ionizing electron–P(NH2)2 collision in the gas phase that yields the P(NH2) cation, a neutral NH2 fragment and 2 free electrons / B2GP-PLYP-D3(BJ)//ωB97X-D3(BJ) (remark: not checked against measurements) / Eth (thermochemical, 0 K) 10.70 eV
the gas-phase ion-pair formation e⁻ + POBr → PO⁺ + Br⁻ + e⁻ / ωB97M-V//ωB97X-D3(BJ) (remark: not checked against measurements) / Eth (thermochemical, 0 K) 8.12 eV
gas-phase DI channel e⁻ + ReO2F3 → 2e⁻ + ReOF3⁺ + O / ωB97M-V//ωB97X-D3(BJ) (remark: not checked against measurements) / Eth (thermochemical, 0 K) 15.15 eV
gas-phase dissociative ionization e⁻ + SnMe2(NMe2) → SnMe(NMe2) + CH3⁺ + 2 e⁻ / r2SCAN-D4//ωB97X-D3(BJ) (remark: not checked against measurements) / Eth (thermochemical, 0 K) 11.32 eV
the gas-phase dissociative electron attachment e⁻ + Ta(SiMe3)F4 → Ta(SiMe3)F3 + F⁻ / r2SCAN-D4//ωB97X-D3(BJ) (remark: not checked against measurements) / Eth (thermochemical, 0 K) 2.92 eV
EI fragmentation pathway SiI + e⁻ → Si⁺ + I + 2e⁻ (gas phase) / ωB97M-V//ωB97X-D3(BJ) (remark: not checked against measurements) / Eth (thermochemical, 0 K) 10.88 eV
gas-phase dissociative ionization e⁻ + GaMe3(PH3) → GaMe3 + PH3⁺ + 2 e⁻ / CCSD(T)//ωB97X-D3(BJ) (remark: not checked against measurements) / Eth (thermochemical, 0 K) 10.10 eV
gas-phase dissociative electron attachment e⁻ + Ir(hfac)(C2H4) → Ir(hfac)⁻ + C2H4, hfac: hexafluoroacetylacetonato / r2SCAN-D4//ωB97X-D3(BJ) (remark: not checked against measurements) / Eth (thermochemical, 0 K) 0.72 eV
formation of the ZrCl3⁺/NH2⁻ ion pair in electron collisions with free ZrCl3(NH2) molecules / PBE0-D3(BJ)//ωB97X-D3(BJ) (remark: not checked against measurements) / Eth (thermochemical, 0 K) 11.43 eV
gas-phase DEA reaction SbOF + e⁻ → SbF⁻ + O / CCSD(T)//ωB97X-D3(BJ) (remark: not checked against measurements) / Eth (thermochemical, 0 K) 3.51 eV
ionizing electron–Te(NH2)2 collision in the gas phase that yields the Te(NH2) cation, a neutral NH2 fragment and 2 free electrons / ωB97M-V//ωB97X-D3(BJ) (remark: not checked against measurements; a ground state's spin is unsure) / Eth (thermochemical, 0 K) 10.44 eV
ionizing electron–CuCl(PH3) collision in the gas phase that yields the CuCl cation, a neutral PH3 fragment and 2 free electrons / ωB97M-V//ωB97X-D3(BJ) (remark: not checked against measurements) / Eth (thermochemical, 0 K) 11.68 eV